DFT results

| Crystal | Theory | Remark | ΔE(O*) [eV] |
|---|---|---|---|
| (0001) surface of osmium strained by +0.5% and held at 25 °C under a pressure of 100 Pa | VASP (RPBE) | counted from water less hydrogen | 0.04 |